| Crystal | Space group | Case | Theory | Remark | Result |
|---|---|---|---|---|---|
| PdNi3N | C2/m, no. 12 | neutral vacant nitrogen site, 30-site supercell | PBEsol | - | density of states within about 0.4 eV of the Fermi level 1.314 states/eV per atom |
| Ti2CoNi2Si4 | P-3m1, no. 164 | neutral cobalt-on-titanium antisite, 36-site supercell | r2SCAN | - | density of states within about 0.4 eV of the Fermi level 0.345 states/eV per atom; spin polarisation near the Fermi level 15.47 %; net spin moment of the cell 1.393 μB; largest spin moment on one atom 1.933 μB |
| IrCo6Ni | P-6m2, no. 187 | - | HSE06 | doubtful: the run may have ended in a false, metastable or unconverged electronic or spin state | density of states within about 0.4 eV of the Fermi level 0.430 states/eV per atom; spin polarisation near the Fermi level -53.21 %; largest spin moment on one atom 2.156 μB |
| ScCu2Si | Cmcm, no. 63 | neutral silicon-on-copper antisite, 32-site supercell | HSE06 | - | density of states within about 0.4 eV of the Fermi level 0.245 states/eV per atom |
| MgCdSSe | P4/mmm, no. 123 | zinc replacing magnesium, sublattice concentration 1/8 | HSE06 | - | density of states within about 0.4 eV of the Fermi level 0.020 states/eV per atom |
| Pd3Au2AgSn6 | C2/m, no. 12 | gallium replacing tin (next to 2 Ag, 1 Au and 3 Pd), sublattice concentration 1/18 | HSE06 | - | density of states within about 0.4 eV of the Fermi level 0.283 states/eV per atom |
| Hf7C2N5 | I4/mmm, no. 139 | titanium replacing hafnium (site 3 of 4), 7.14% Ti doping | r2SCAN | doubtful | density of states within about 0.4 eV of the Fermi level 0.244 states/eV per atom |
| YGa2 | P6/mmm, no. 191 | - | BEEF-vdW | - | density of states within about 0.4 eV of the Fermi level 0.459 states/eV per atom |
| Sr2Au3Sn4Ge | P-4m2, no. 115 | neutral tin self-interstitial, 30-site supercell | PBEsol | - | density of states within about 0.4 eV of the Fermi level 0.364 states/eV per atom |
| La8GeSe4S3 | R-3m, no. 166 | bromine replacing selenium (site 2 of 2), 25% Br doping | r2SCAN+SOC | - | density of states within about 0.4 eV of the Fermi level 0.466 states/eV per atom |
| Ru2PtCuAl2 | Cmmm | neutral Al-on-Cu antisite, 24-atom cell | rev-vdW-DF2 | - | density of states within about 0.4 eV of the Fermi level 0.681 states/eV per atom |
| Mg3Pd12Ag | P4/mmm, no. 123 | neutral vacant palladium site (site 2 of 5), 32-site supercell | PBEsol | - | density of states within about 0.4 eV of the Fermi level 0.847 states/eV per atom |